At the r2SCAN+D3(BJ) level, monoclinic CH₇N₇O₄ (Pc, monoclinic) (under 4 GPa) shows a maximum distance from H to its first-shell neighbors of 1.016 Å and a relative volume variation of -13.36 %.
At the GGA-PBEsol level, tetragonal SrPd₂CdAl (I-4m2, tetragonal) shows an average DOS within approximately ±0.2 eV of the Fermi level of 0.439 states/eV per atom, a Voigt–Reuss–Hill shear modulus of 20.55 GPa, an E_Hill of 56.68 GPa, a C11 of 95.76 GPa, a C12 of 56.65 GPa and a C13 of 74.55 GPa.
At the HLE16 level, trigonal MgBe₂Zn₃Te₆ (P3m1, trigonal) shows a directionally averaged hole effective mass (harmonic mean) of 0.465 m_e.
According to GGA-PBEsol, tetragonal K₂CaBr₄ (I4/mmm, tetragonal) has a formation energy of -1.96 eV/atom.